DFT results

crystal & case & theory & remark & Zn 1s XPS binding energy shift (initial-state approximation) referenced to the mean of all Zn sites in the defect-free film [eV] & initial-state Zn 1s core-level shift (CLS) from the same atom's binding energy in the pristine structure [eV] \\
\hline
a-InGaZnO₄ (cooling rate 3 K/ps) & Zn atom (bonded to 4 O; 3.29 Å from the defect) at an O vacancy holding two H (charge +2; as one H on metal and a hydroxyl; the missing O was bonded to 2 In, 1 Ga and 1 Zn; nearest metals Ga at 1.9 Å, Zn at 2.1 Å, In at 2.3 Å, In at 2.5 Å and Zn at 3.3 Å) & DFT-r2SCAN & not checked against measurements; a learned potential made the glass; without the cell's charged background, about 0.2 eV higher per unit of positive charge; with the core hole its sign may differ & -0.04 & 0.15 \\